{"compound": "slab model of the tetragonal ZrO2 (001) surface (P42/nmc, free-standing, 6 cation layers)", "system": "3.6 × 3.6 × 5.2 Å cell setting, each surface with 1 × (2 N in place of 3 O) per 26 Å² cell", "method": "r2SCAN+rVV10", "remark": "not checked against measurements; it may have no barrier to the lower form; only metastable", "mean bond length of N bound to 4 cations (inside the film) [Å]": 2.07, "mean Bader charge of N bound to 4 cations (inside the film) [e]": -1.57}
{"compound": "freestanding HfO2 membrane with (001) faces and 6 cation layers, derived from the polar oIII polymorph (Pca2_1)", "system": "polar direction c, O exchanged for NH at a coverage of 2 per 26 Å² per face, face signs follow the as-cut polarization", "method": "r2SCAN+rVV10", "remark": "not checked against measurements; the film left that phase as it relaxed, and what it became depends on the search", "avg. N bond length (N CN = 4, positive polar face) [angstrom]": 2.16, "mean Bader partial charge on nitrogen atoms bridging 4 cations at the face toward which the polarization points [e]": -1.71, "d_avg(NH2–cation) for 2-fold coordination at the positive polar surface [angstrom]": 2.33, "average Bader charge of NH2 coordinated to 2 cations on the positively polarized surface [e]": -0.65, "avg. O bond length (O CN = 2, positive polar face) [angstrom]": 2.03, "mean Bader partial charge on oxygen atoms bridging 2 cations at the face toward which the polarization points [e]": -1.32}